Simulation summary

At the PBE+D3(BJ) level, TiSnP2I2 (No. 6) shows a crystal density of 5.213 g cm⁻³, a ⟨dNN⟩ of 2.608 Å, a lattice parameter along the a axis of 5.973 Å, a lattice parameter b of 3.781 Å, a c-axis lattice parameter of 6.807 Å and an angle between the a and c axes of the conventional cell of 92.07 °. At the GGA-PBE level, WSi (No. 187) shows a crystal density of 11.68 g cm⁻³, a ⟨dNN⟩ of 2.527 Å, a lattice parameter along the a axis of 3.147 Å, a c-axis lattice parameter of 3.514 Å and a ⟨dNN⟩ (Si site, 6-fold coordination) of 2.527 Å. According to GGA-PBEsol, RuCoNi (No. 107) has a crystal density of 10.67 g cm⁻³, a ⟨dNN⟩ of 2.479 Å, a lattice parameter along the a axis of 2.550 Å and a ⟨dNN⟩ (Ru site, 12-fold coordination) of 2.534 Å. At the GGA-PBE level, RbTaO3 (R3m) shows a crystal density of 7.625 g cm⁻³, a ⟨dNN⟩ of 2.121 Å, a lattice parameter along the a axis of 5.781 Å, a c-axis lattice parameter of 7.097 Å and a smallest separation between any tantalum atom and another atom of 1.941 Å.